Compound, System, Theory, Remark, Result
a Si dangling bond (backed by three C) near the interface of SiO2 on the polar faces of 4H-SiC, "0.8 Å into the 4H-SiC from interface 1, the Si face, (0001), of 4H-SiC against SiO2, total charge 0, reaction: Si• + H2O → Si-OH + H", HSE06, "one path at one site in one model; the released atom ends up bonded, not free; not checked against measurements", energy of the initial state relative to the neutral dangling bond alone and H2O in the gas -0.24 eV; energy of the transition state relative to the neutral dangling bond alone and H2O in the gas 1.00 eV; energy of the final state relative to the neutral dangling bond alone and H2O in the gas -1.65 eV
Si dangling bond back-bonded to three Si atoms near the HfSiO4/Si(001) interface, "0.6 Å into the Si from interface 1, the upper (001) face of Si against HfSiO4, total charge 0, reaction: Si• + H2O → Si-OH + H", HISS, "one path at one site in one model; the released atom ends up bonded, not free; an end point may not be fully relaxed; the path dips below its start; the reactants have a lower arrangement; not checked against measurements", energy of the initial state relative to the neutral dangling bond alone and H2O in the gas -0.01 eV
SiO2 layer on Si0.75Ge0.25(001) strained to match silicon in-plane, "Si dangling bond (backed by two Si and one Ge, a centre of the Pb family) near the interface, 0.9 Å into the Si0.75Ge0.25 from interface 1, total charge 0, reaction: Si• + H2O → Si-OH + H", r2SCAN, "one path at one site in one model; the released atom ends up bonded, not free; not checked against measurements", energy of the initial state relative to the neutral dangling bond alone and H2O in the gas -0.31 eV; energy of the transition state relative to the neutral dangling bond alone and H2O in the gas 0.68 eV
Ge dangling bond back-bonded to three Ge atoms near the GeO2/Ge(001) interface, "1.5 Å into the Ge from interface 2, total charge 0, reaction: Ge• + H2O → Ge-OH + H", LC-ωPBE, "one path at one site in one model; the released atom ends up bonded, not free; an end point may not be fully relaxed; not checked against measurements", energy of the initial state relative to the neutral dangling bond alone and H2O in the gas 0.21 eV